Computed values

Formula & Symmetry & System & Functional & Remark & Result & experiment \\
\hline
half-Heusler BiNiSc & - & - & DFT-r2SCAN & - & G_VRH 60.12 GPa; E_Hill 149.8 GPa; C11 185.8 GPa; C12 54.62 GPa; C44 56.72 GPa & - \\
W2Sn2Se5Te3 & P3m1, No. 156 & - & rev-vdW-DF2 & - & formation energy -0.11 eV atom⁻¹ & - \\
AlInO3 & R-3c, No. 167 & same cell size and shape as LaAlO3 & HSE06@PBE & - & calculated electronic band gap 2.85 eV & - \\
VSiC2 & P3m1, No. 156 & - & PET-MAD-S 1.6 (machine-learned potential) & - & formation energy -0.11 eV atom⁻¹ & - \\
beta-tungsten disilicide & - & - & DFT-PBEsol & - & bulk modulus 235 GPa & WSi2 (I4/mmm): bulk modulus = 222 GPa \\
CuAu2Ni & C2/m, No. 12 & at 3 gigapascals & DFT-PBEsol & doubtful & average DOS within approximately ±0.2 eV of the Fermi level 0.570 states/eV per atom & - \\
SnSi2 & I4/mmm & -1.5% biaxial strain in the (110) plane & DFT-PBEsol & - & average DOS within approximately ±0.2 eV of the Fermi level 0.454 states/eV per atom; mean magnitude of the group velocity on the Fermi surface 12.86 10⁵ m/s; mean in-plane normal stress in the tension-positive convention -2.660 GPa & - \\
Ga4TeSe2S & P3m1, No. 156 & - & PBEsol+D3 & - & electron effective mass m* 0.10 m_0 & - \\